DFT results

A gain peak (mostly the umbrella of CH3 bonded to C) in the infrared difference spectrum (after less before, reacting groups only, field normal to the surface, 20 cm-1 line width) of the step O-MoCl4* + BEt3 → O-MoEtCl3* + BEt2Cl (earlier: MoCl5 binds at O-H and loses Cl as HCl) on (101) surface of α-cristobalite SiO2 with 4.9 Q³ silanols/nm² (1.6 nm² cell) was studied in r²SCAN+rVV10 (remark: such values missed their lab check in r2SCAN+rVV10; the product may have lower forms), where its harmonic vibrational wavenumber ν̃ equals 1368 cm⁻¹.